* HCOOH* → HCOO* + H*, Ir(111), 2.5 Me-amd nm⁻² precoverage, 1.61 nm² cell, Me-amd: N,N'-dimethylacetamidinate: r2SCAN+rVV10//rev-vdW-DF2 (remark: the same calculation in rev-vdW-DF2 missed its lab check on clean surfaces' barriers; the barrier may be too high, as the path starts above the reactants' lowest state; it binds differently on the clean surface; the clean surface's cell may differ in width) TS energy shift, covered minus clean surface, gas-referenced -0.10 eV
* alpha-GaN, fluorine–hydrogen defect pair (F_i–H_i), net spin 1 μB at charge +1 and 0 μB at charge 0, in a metastable form at charge 0: r2SCAN meta-GGA (remark: the same atoms are lower as another defect; one charge would lose its carrier to a band; such energies were too low in their lab check) vertical emission energy for radiative capture of an electron by the defect in charge state +1 0.49 eV, vertical photoionization energy for hole emission from charge state +1 1.88 eV
* amorphous In-Ga-Zn oxide (In:Ga:Zn = 4:1:1), In atom (bonded to 6 O and 1 H; to 7 O without the defect; 2.06 Å from the defect) at an O vacancy holding two H (charge 0; as two H on metals; the missing O was bonded to 3 In and 1 Zn; nearest metals In at 2.2 Å, Zn at 2.2 Å, In at 2.3 Å, In at 2.5 Å and Ga at 3.2 Å): r2SCAN meta-GGA (remark: such values missed their lab check, which had only other elements; a learned potential made the glass; the sign means little, as η is near 1) ¹¹⁵In nuclear quadrupole coupling constant (C_Q) -178 MHz, quadrupole asymmetry parameter η 0.97
* reaction of the NH2O⁻ anion with GeH2(OH)–SiH3 (model compound for SiGe) that cleaves the Ge–Si linkage in water, 3 further explicit waters, etchant at 1 mol/L, associative path: LC-ωPBE-D3(BJ)/SMD//B3LYP-D4 (remark: this method missed its lab check; ωB97M-V's barriers for Ge and SiGe are far above those from measured etch rates) activation free energy at 25 °C (largest rise from the reactants or any earlier minimum) 97.2 kJ/mol, per-bond log10 TST rate (rate in s⁻¹) for 1 M etchant at T = 25 °C -4.2
* reaction Rh(acac)(cod)* → Rh(CH3C(O)CHC(CH2)O)(cod)* + H* on Rh(211), acac: acetylacetonate, cod: 1,5-cyclooctadiene: harmonic transition-state theory on rev-vdW-DF2 (remark: this method missed its lab check on barriers) log10(k_1/s⁻¹), forward step, T = 200 °C 9.7, log10(k_1/s⁻¹), forward step, T = 300 °C 10.2, log10(k_1/s⁻¹), forward step, T = 400 °C 10.6, base-10 logarithm of the per-site reverse rate constant in s⁻¹ at 300 °C and unit coverages 5.2
* amorphous InGaZnO4 slab bearing 6.9 OH per square nanometer of surface, band of the bend of OH bonded to Ga and In (the 2nd highest in wavenumber of 4 such; one mode per cell) at the reacting site before the step O-H* + O-WF5* → (O)2WF4* + HF (earlier: WF6 binds at O-H and loses F as HF), 1.2 nm² cell: rev-vdW-DF2 (remark: such values missed their lab check in r2SCAN+rVV10; one small patch, and a learned potential made the glass) ν̃_harm 1007 1/cm
* Mo (No. 229), brittle cleavage along a (100) sheet of Mg solutes occupying Mo lattice sites, 2.52 Mg per nm² or 1 per 4 primitive cells of the plane, neutral cell, cut between atomic planes 1.58 Å apart: RPBE on rescaled r2SCAN geometries (remark: the same calculation in r2SCAN missed its lab check; may be of another magnetic state) segregation energy per Mg atom from the bulk to the relaxed fracture surface (negative for an embrittler) -2.18 eV, relative change in relaxed work of separation with respect to the pure crystal -14.5 %
* Ga-Zn-O in the amorphous phase (Ga:Zn at. ratio 2:1), O atom (bonded to 2 Ga and 1 Zn at 1.81 to 1.98 Å), defect-free, quenched sample 4: r2SCAN with semicore states (remark: such values missed their lab check; a learned potential made the glass) ¹⁷O quadrupolar coupling constant C_Q 5.13 MHz
* anatase-phase TiO2 in which 1 La and 1 Sb replace Ti atoms in a cell of 16 formula units, lowest arrangement found, stress-free, space group P1, the ideal anatase cell's axes a ≤ b, single domain at 0 K and fixed strain: r2SCAN+rVV10 with PBEsol's Born charges and ε∞ (remark: this method missed its lab check; functionals give different space groups; the cell is polar, so this may be a frozen ferroelectric's response) lowest principal static k-value 23.1, intermediate principal component of the diagonalized static dielectric tensor 38.4, largest principal zero-frequency dielectric constant 56.2
* monoclinic Ga2O3, carbon–lithium defect pair (C_O–Li_i), charge +1, on the O site with 3 Ga at 1.84 to 1.94 Å, atom: C with 1 O at 1.60 Å and 3 Ga at 1.93 to 1.98 Å, part of the defect: r2SCAN meta-GGA QTAIM atomic charge of C in the ground state -0.76 e
* Ge-I, bismuth–carbon defect pair (Bi_Ge–C_Ge), at the measured lattice, charge 0, spin 1/2, about C3v symmetry, nucleus: Ge with 4 Ge at 2.45 Å, 10.5 Å from the atom with the most spin, mean of 3 alike: DD-PBE0 on HSE06 geometries (remark: the isotropic part lacks core polarization) ⁷³Ge isotropic HF parameter a -8.04 MHz, b(⁷³Ge) (hyperfine tensor with A∥ = a + 2b) -0.22 MHz
* aqueous Si-H bond oxidation of an edge Si(OH)-H on a Si₁₀ cluster model of H-terminated Si(100), by H2O2 (with HF), 3 further explicit waters, etchant at 1 mol/L, its parts already together, multistep oxidation: PBE0-D3(BJ)/SMD//B3LYP-D4 (remark: this method missed its lab check; the change with temperature is unreliable) base-10 logarithm of the per-bond Eyring rate in s⁻¹ at 80 °C and a pre-associated etchant concentration of 1 mol L⁻¹ -1.5
* Pca2_1 ZrO2(111) ferroelectric capacitor with Ag(111) electrodes under short-circuit boundary conditions, 6 cation planes thick, fcc Ag strained to fit the film, abrupt single-domain model, polarization counted from cubic fluorite: PBEsol on r2SCAN+rVV10 geometries (remark: not checked against measurements; the electrode is strained by up to 6.2%) through-thickness electric field in the film (positive along P, negative against it) -3.2 MV/cm
* WSi2 (No. 139), substitutional scandium impurity at the tungsten site (Sc_W), rich limits set by the pure elements or spontaneous vacancies, ignoring other compounds: PBEsol on r2SCAN geometries (remark: not checked against measurements; may not be converged with the cell's size) solution energy of Sc under W-rich conditions, relative to bulk Sc 0.78 eV, solution energy of Sc under Si-rich conditions, relative to bulk Sc -0.56 eV
* Pd2Si (No. 189), chlorine at an interstitial site (Cl_i), under 1 bar each of HCl and H2, if no compound forms: r2SCAN meta-GGA (remark: not checked against measurements) log10 of the chlorine solubility (atoms per host atom) at 100 °C -47.4, log10 of the chlorine solubility (atoms per host atom) at 400 °C -28.6, log10 of the chlorine solubility (atoms per host atom) at 800 °C -19.8
* gaseous NbF4Cl, name: chlorotetrafluoroniobium: G0W0@ωB97X-D3(BJ)//ωB97X-D3(BJ) (remark: not checked against measurements) negative of the energy of occupied level 13 relative to vacuum, counted from the highest, degenerate levels grouped 35.8 eV, negative of the energy of occupied level 14 relative to vacuum, counted from the highest, degenerate levels grouped 36.8 eV
* breaking by water, helped by NH3, of the Si-Si bond of an edge SiH(OH)-Si on a ten-atom silicon cage capped with H (a (100)-face cluster model of silicon), in aqueous solution, 3 further explicit waters, etchant at 1 mol/L, direct path with no adduct: ωB97M-V/SMD//B3LYP-D4 (remark: this method missed its lab check; the change with temperature is unreliable) activation free energy at 80 °C (largest rise from the reactants or any earlier minimum) 58.4 kJ/mol, per-bond log10 TST rate (rate in s⁻¹) for 1 M etchant at T = 80 °C 4.2
* SiMe3(NMe2) adsorbed on bare 4H-SiC(11-20), coverage 0.93 per nm², intact: HSE06-D3//r2SCAN+rVV10 (remark: the same calculation in r2SCAN+rVV10 missed its lab check; at best metastable, as a reacted form is lower in r2SCAN+rVV10) E_ads (negative for stable adsorption) -2.04 eV
* one Hf atom on free-standing monolayer GaSe with one Se vacancy in the upper face: r2SCAN+rVV10 (remark: not checked against measurements; a trap on the path costs more to leave; from below, a trap on the path costs more to leave; the highest hop lies on one face, not in the crossing; assumes that the spin changes freely; leaving the opening costs more) activation energy for passing through the sheet from above, starting from the landing site 2.27 eV, through-sheet diffusion barrier from below, starting at the landing site 0.06 eV
* amorphous HfO2 bearing 6.7 OH groups per square nanometer, Si atom (bonded to 2 H, and to 2 O and 2 Hf of the surface) of intact adsorbed SiH2, coverage 0.84 per nm²: r2SCAN ΔSCF on r2SCAN+rVV10 geometries (remark: its lab check passed, but had no case like this; one small patch, and a learned potential made the glass; at best metastable, as a reacted form is lower; a bond of the surface opens) E_B(Si 2p3/2) (adsorbate-free surface E_vac = 0, calibrated to one experimental line) 105.09 eV
* In-Ga-Zn oxide (amorphous, 2:3:1 metal atomic ratio), O atom (bonded to 3 Ga; 3.49 Å from the defect) at an O vacancy holding two H (charge 0; as two H on metals; the missing O was bonded to 1 In, 2 Ga and 1 Zn; nearest metals Ga at 2.0 Å, Ga at 2.2 Å, In at 2.3 Å, Zn at 2.8 Å and Ga at 3.4 Å): r2SCAN meta-GGA (remark: not checked against measurements; a learned potential made the glass; with the core hole its sign may differ) initial-state oxygen 1s core-electron binding energy minus its mean value in the film without defects -0.06 eV, initial-state O 1s core-level shift (CLS) from the same atom's binding energy in the pristine structure -0.05 eV
* H-covered diamond(111) with one H per top C site, ordered monolayer of the alkyne C12H5F17 (C-H* + R-C≡CH → C-CH=CHR*, R = 1H,1H,2H,2H-perfluorodecyl), 3.65 molecules per nm², 2 per cell: rev-vdW-DF2 (remark: not checked against measurements) average reaction energy per adsorbate (uncoated surface and gas as reference, negative = favourable) -1.82 eV, area-normalised energy of reaction between the uncoated substrate and the vapour (negative when exothermic) -6.6 eV/nm²
* In-Ga-Zn oxide (amorphous, 2:1:3 metal atomic ratio), O atom (bonded to 1 In, 1 Ga and 1 Zn; to 2 In, 1 Ga and 1 Zn without the defect; 2.83 Å from the defect) at an O vacancy (charge +2; the missing O was bonded to 1 Ga and 3 Zn; nearest metals Zn at 2.3 Å, Zn at 2.4 Å, Zn at 2.6 Å, Ga at 3.0 Å and Zn at 3.4 Å): r2SCAN meta-GGA (remark: such values missed their lab check; a learned potential made the glass) ¹⁷O quadrupolar coupling constant C_Q 5.27 MHz, quadrupole asymmetry parameter η 0.57
* a-Si2N2O slab carrying 1.7 NH2, 3.4 OH and 3.4 NH per nm² of surface, etch step (*N)(*O)2Si(NH2) + HF(g) → (*O)2SiF(NH2) + *NH (HF breaking the Si-N back bond), at the Si that starts bonded to O at 1.63, O at 1.64, N at 1.71 and N at 1.72 Å, whose 1.72 Å bond breaks, 1.18 nm² cell: transition-state theory on r2SCAN+rVV10 (remark: this method missed its lab check on barriers; a lower path may exist; its edge-sharing tetrahedra may be unusually reactive; one patch of a glass that a learned potential made; one site of one small amorphous model; the surface is metastable, as it has a lower form) log base 10 of the number of barrier crossings per second per open site from the gas at 250 °C and 1 Torr -1.4, log base 10 of the number of barrier crossings per second per open site from the gas at 600 °C and 1 Torr 0.1, common logarithm of the rate coefficient in s⁻¹ for crossing the barrier from the adsorbed state at 25 °C -9.4, common logarithm of the rate coefficient in s⁻¹ for crossing the barrier from the adsorbed state at 250 °C 0.2, common logarithm of the rate coefficient in s⁻¹ for crossing the barrier from the adsorbed state at 600 °C 5.4
* clean low-quartz SiO2(0001) terminated by siloxane bridges, band of the rock of CH3 bonded to Si (mixed with the antisymmetric Si-C stretch of CH3 bonded to Si; the 2nd highest in wavenumber of 3 such; 2 modes per cell) at the reacting site after the step SiMe3(NMe2) → SiMe3* + NMe2*, 1.4 nm² cell: DFT (PBEsol) (remark: not checked against measurements; the product may have lower forms) per-cell infrared absorption intensity for light polarized normal to the surface 2.1 km/mol
* Sb substitution for Si at the Si-terminated NiSi2(111) ∥ Ti-terminated TiN(111) CSL interface, substituting for Si 1.0 Å from the interface plane, one solute atom per 0.88 nm², matched at 7:12 surface cells, rotated by 10.9°, TiN strained by -2.8% and -2.8%: r2SCAN meta-GGA (remark: not checked against measurements; an idealized interface, with no sites tried inside the TiN) segregation energy relative to a substitutional site in bulk NiSi2 (negative = favorable segregation) -0.79 eV
* RuTi (No. 221), vacancy-assisted niobium migration, on Ru's site, paired with a vacancy of Ru: optB86b-vdW on r2SCAN geometries (remark: not checked against measurements; a structure wasn't relaxed in its final electronic state; an upper bound; activation energies built on it missed their lab check) migration energy for three-dimensional diffusion 4.00 eV, maximum saddle-point energy of the dopant-moving jumps, with the lowest dopant–vacancy pair as zero 2.54 eV
* In/Ta-substituted SrHfO3 in the perovskite structure (1 Hf-site In and 1 Hf-site Ta per 8 f.u.), lowest arrangement found, stress-free, space group P-1, pseudocubic axes a ≤ b ≤ c: r2SCAN+rVV10 (remark: this method missed its lab check) soft-mode frequency ω_s in the a direction 133 1/cm, soft TO mode frequency for E ∥ b 137 1/cm, soft-mode frequency along the c axis 137 1/cm, soft-mode fraction of the ionic dielectric tensor component ε_ion,aa 0.20, soft-mode fraction of the ionic dielectric constant along b 0.10, fraction of the c-axis ionic permittivity due to the soft mode 0.11
* sapphire (Al2O3), fluorine–gallium defect pair (F_O–Ga_Al), charge 0, spin 1/2, about C1 symmetry, nucleus: O with 3 Al at 1.82 to 1.94 Å and 1 Ga at 2.21 Å, 2.21 Å from the atom with the most spin: r2SCAN on HSE06 geometries (remark: this charge is never the stable one) e²qQ/h for ¹⁷O 2.34 MHz, Voronoi atomic spin population ρ 0.054 electrons
* diffusion of B through the fcc Cu lattice: RPBE (remark: the same calculation in r2SCAN missed its lab check) migration energy of the B interstitial 0.88 eV
* zinc-blende GaP (F-43m), N on P's site next to interstitial H, charge 0, C3v symmetry, local vibrational mode: the highest of 4, mainly a stretch of N-H: r2SCAN meta-GGA ν_harm 2841 1/cm, harmonic vibrational frequency (64-site supercell, single k-point) 2847 1/cm, harmonic frequency with the defect's H replaced by D 2076 1/cm, ν̃_harm (¹⁴N → ¹⁵N at the defect's N) 2835 1/cm
* water-induced Si–C bond rupture in a low-κ organosilicate modeled as a Si(CH3)(OH)2-CH3 cluster in aqueous solution, 3 further explicit waters, in pure water, dissociative path: PBE0-D3(BJ)/SMD//B3LYP-D4 (remark: this method missed its lab check) activation free energy at 25 °C (largest rise from the reactants or any earlier minimum) 189.3 kJ/mol, log₁₀(k_TST/s⁻¹) per bond (pure H₂O, 25 °C) -20.4